hexagonal Cd(10-10) on a hexagonal YCuO2(11-20) substrate; r²SCAN+rVV10 (remark: this method failed a lab check: work of separation); work of separation W_sep: 0.864 J m⁻²
cubic TiW(111) [bcc (111)] on a hexagonal SrAgP(0001) substrate; r²SCAN+rVV10 (remark: this method failed a lab check: work of separation); work of separation W_sep: 3.50 J m⁻²
hexagonal Mg(10-10) on an orthorhombic IrSi(010) substrate, lattice match 2; r²SCAN+rVV10; work of separation W_sep: 3.00 J m⁻²; shortest interatomic distance across the interface: 2.54 angstrom; work function difference (Mg minus IrSi): -1.33 eV
tetragonal Zr3Si(110) on a hexagonal Mg(0001) substrate; r²SCAN+rVV10; work of separation W_sep: 2.19 J m⁻²; shortest interatomic distance across the interface: 3.01 angstrom; work function difference (Zr3Si minus Mg): -0.121 eV
Y6Al2N (Fm-3m); DFT-r2SCAN; shear modulus: 45 GPa; Young's modulus E: 109 GPa
MoSi2N4/GaS bilayer; r²SCAN+rVV10; binding energy per unit area: 16.5 meV/Å²; vertical distance between the layers: 3.33 angstrom; interface dipole energy: -0.0711 eV
cubic BaO(100) on top of cubic SnF3(100); r²SCAN+rVV10 with HSE06 band edges; valence band offset ΔEv (positive if lower in SnF3): 1.24 eV; conduction band offset ΔEc (positive if lower in SnF3): 0.492 eV
cubic BeS(110) on an orthorhombic RuAs2(010) substrate; r²SCAN+rVV10; work of separation W_sep: 0.277 J m⁻²; shortest interatomic distance across the interface: 2.27 angstrom; interface dipole potential: -0.109 eV
cubic Ag(111) on a tetragonal Hf2Ge(112) substrate; r²SCAN+rVV10; work of separation W_sep: 2.30 J m⁻²; shortest interatomic distance across the interface: 2.59 angstrom; work function difference (Ag minus Hf2Ge): 0.715 eV
strontium dialuminate (#15); r²SCAN+rVV10; work of adhesion to Ag(111) (r2SCAN+rVV10): 0.65 J m⁻²; γ_int with Ag(111) (r²SCAN+rVV10): 2.12 J m⁻²; wetting ratio Wad/2γ with Ag(111) (r²SCAN+rVV10): 0.28
O4Sc4Se3 (#38); DFT-r2SCAN; formation energy per atom: -2.89 eV per atom
P63/mmc C(0001) on C2/c Y2SiO5(20-1); r²SCAN+rVV10 (remark: this method failed a lab check: work of separation); work of separation W_sep: 0.345 J m⁻²
orthorhombic AlInN2(010) [wurtzite (10-10)] on top of monoclinic YTaO4(001); r²SCAN+rVV10 with HSE06 band edges; valence band offset ΔEv (positive if lower in YTaO4): 2.26 eV; conduction band offset ΔEc (positive if lower in YTaO4): -0.854 eV
P21/m TaSe3(001) on Fm-3m Ag(110); r²SCAN+rVV10; work of separation W_sep: 1.08 J m⁻²; shortest interatomic distance across the interface: 2.57 angstrom; work function difference (TaSe3 minus Ag): 1.47 eV
cubic ScPt3(100)/monoclinic PbTi3O7(001) stack, lattice match 2; r²SCAN+rVV10 with HSE06 band edges (remark: this method failed a lab check: a barrier's change between two metals on one substrate); electron barrier height: 0.939 eV; hole barrier height: 2.35 eV
PbHfO3/KTa0.25Nb0.75O3, pseudomorphic on PbHfO3(001); a dielectric-dependent hybrid+SOC (remark: this method failed a lab check: barrier for electrons); conduction band offset ΔEc (positive if lower in PbHfO3): -1.12 eV
P4/nmm SnO(001) on Pnma SrSnO3(010); r²SCAN+rVV10; work of separation W_sep: 0.846 J m⁻²; shortest interatomic distance across the interface: 2.08 angstrom; interface dipole potential: 0.336 eV
cubic AlP(110) on top of cubic Si(111), lattice match 3; r²SCAN+rVV10 with HSE06 band edges; valence band offset ΔEv (positive if lower in Si): -1.31 eV; conduction band offset ΔEc (positive if lower in Si): -0.157 eV [experiment: the interface of AlP with Si: valence band offset 1.35 eV (Si's edge is the higher)]
cubic CdTe(110) on top of rhombohedral KErTe2(10-14); r²SCAN+rVV10 with HSE06 band edges (remark: 4f levels left out); valence band offset ΔEv (positive if lower in KErTe2): -0.435 eV; conduction band offset ΔEc (positive if lower in KErTe2): -0.790 eV
cubic MnS(100) on a cubic SrCl2(110) substrate; r²SCAN+rVV10; work of separation W_sep: 0.493 J m⁻²; shortest interatomic distance across the interface: 2.71 angstrom; interface dipole potential: 0.782 eV
Fm-3m LaSb(100) on I4/mmm TiGa3(001), fit 3; r²SCAN+rVV10; work of separation W_sep: 1.56 J m⁻²; shortest interatomic distance across the interface: 2.68 angstrom; work function difference (LaSb minus TiGa3): -0.355 eV
tetragonal MgSiAs2(100) on a tetragonal CuInSe2(103) substrate; r²SCAN+rVV10; work of separation W_sep: 0.984 J m⁻²; shortest interatomic distance across the interface: 2.30 angstrom; interface dipole potential: 0.0294 eV
Pmmn Cu3Al(001) on P63/mmc WSe2(0001); r²SCAN+rVV10 (remark: this method failed a lab check: work of separation); work of separation W_sep: 0.591 J m⁻²
monoclinic Ga2Se3(010) on a cubic SrTiO3(110) substrate; r²SCAN+rVV10; work of separation W_sep: 1.02 J m⁻²; shortest interatomic distance across the interface: 1.88 angstrom; interface dipole potential: 1.04 eV